First-principles data

Formula, Symmetry, System, Theory, Volume [Å³/atom]
Cu2MoO6Pt, #5, ISPIN = 1, DFT-r2SCAN, 13.8
AsNi3Ti2Zr, #25, -, DFT-r2SCAN, 14.1